Calculations on ordered MnSe₀.₅Te₀.₅ (P3m1) with DFT-LDA (remark: not the ground state) yield a Fermi-surface average of vF of 1.546 10⁵ m/s and a maximum atom-resolved spin moment of 4.219 μB. With PET-OMat-S (machine-learned potential), we obtain for ordered Hf₀.₂₅Ti₀.₇₅N (Cmmm) (+3% biaxial strain in the (100) plane) an average volume per atom of 10.6 Å^3/atom.